First-principles data

At the HSE06+BSE level, ordered SiS1.5Se0.5 (P-1, triclinic) (P-1 order with 0% unlike pairs) shows a binding energy of the first direct exciton of 1.313 eV and an index of refraction at 589 nm (excitons included) of 2.202.

At the SevenNet-l3i5 (machine-learned potential) level, Ir3Pt9Al4 (Amm2, orthorhombic) shows a GH of 73.78 GPa, an isotropic Young's modulus in the Voigt–Reuss–Hill (VRH) scheme of 200.7 GPa, a Poisson's ratio (Hill) of 0.360, a longitudinal sound speed in the polycrystalline material of 4.451 km s⁻¹, a polycrystalline transverse sound velocity of 2.082 km s⁻¹ and a Debye temperature (elastic) of 283.7 K.

According to HSE06, AuPbSeF (P4/nmm) has a calculated energy gap of 1.20 eV.

According to HSE06, SrPdCuZn (R3m, rhombohedral) (on the lattice of SrNiCuZn) has a calculated energy gap of 0.00 eV.

According to LDA, ordered In0.5Ga0.5As (P3m1, trigonal) (on the lattice of InGaSb2) has a lowest zone-center optical phonon frequency (negative if imaginary) of 55.79 cm-1.

According to N12, Y2Ir2Co (Immm, orthorhombic) (at 5 GPa) has a net magnetization of 0.18 μB per atom.

At the HISS level, Hf3Zr3Ta2N2 (Fmmm, orthorhombic) shows a calculated energy gap of 0.00 eV.

According to r2SCAN, RuCuAl (Imma, orthorhombic) (-0.5% uniaxial strain along [001]) has a longest Ru–neighbour distance in the first coordination sphere of 2.993 Å and an average Poisson strain of 0.134 %.

At the r2SCAN level, YVNO (P4/mmm, tetragonal) shows a hole conductivity effective mass (directional harmonic mean) of 0.892 m_e and a highest spin moment of any atom of 2.435 μB.

According to HSE06+D3(BJ), HfSe3 (P21/m, monoclinic) (-3% biaxial strain in the (001) plane) (remark: doubtful) has a calculated direct band gap of 0.930 eV.

According to PBEsol, LaPd4Al3 (C2/m, monoclinic) (remark: doubtful: it relaxed to a cell whose proportions differ from the given one's by over 8%) has a calculated energy gap of 0.00 eV.

At the PET-OMat-S (machine-learned potential) level, TiTa2 (P63/mmc, hexagonal) shows a ΔHf of 0.24 eV/atom.

According to rVV10, C6Cl4F8N2O6 (P-1) has a lowest zone-center optical phonon frequency (negative if imaginary) of 24.44 cm-1.

According to rVV10, MgMnSi (P4/nmm, tetragonal) has an average volume per atom of 15.6 Å³ per atom.

At the r2SCAN level, Sn3Ge2 (Cm) (+3.6% shear strain between [100] and [010]) shows a N(E) within ~0.2 eV of EF of 0.400 states/eV per atom, a ΔE vs. the undeformed cell of 3.413 meV atom⁻¹ and a τ of 1.096 GPa.

According to SG4, Ba2ZnAsBi (Cmc21, orthorhombic) has a N(E) within ~0.2 eV of EF of 0.270 states/eV per atom.

At the r2SCAN+D3(BJ) level, La2Sb2O4I3Br (I4mm) shows an effective mass of electrons of 0.27 m_e.

At the LDA level, AuIn2SnBi (P3m1, trigonal) (+3% biaxial strain in the (0001) plane) shows an average volume per atom of 26.6 Å³ per atom.

At the PET-OMat-S+D3(BJ) (machine-learned potential) level, Ba2Cu4Sn2SeS5Te2 (P1, triclinic) shows a GH of 16.99 GPa, an isotropic Young's modulus in the Voigt–Reuss–Hill (VRH) scheme of 44.35 GPa, a Poisson's ratio (Hill) of 0.305, a longitudinal sound speed in the polycrystalline material of 3.412 km s⁻¹, a polycrystalline transverse sound velocity of 1.807 km s⁻¹ and a Debye temperature (elastic) of 205.3 K.

At the PBEsol level, cubic K2GeF6 shows a calculated direct band gap of 6.144 eV.

According to HSE06+D3(BJ), C4H6 (C2/m) (-0.75% biaxial strain in the (001) plane) (remark: doubtful) has a hole conductivity effective mass (directional harmonic mean) of 1.252 m_e.

At the PBEsol level, MgZnO2 (C2/m) (at 16 GPa) (remark: doubtful: the pseudopotential, basis or grid may have caused an error) shows an effective mass of electrons of 0.30 m_e.

At the r2SCAN level, La4Y4SnGe3C2 (Amm2, orthorhombic) shows a ΔHf of -0.89 eV/atom.

At the rVV10 level, C6H8In2O4 (P-1, triclinic) (remark: without LO-TO splitting) shows a highest-frequency Γ mode without LO–TO splitting of 3262 cm-1.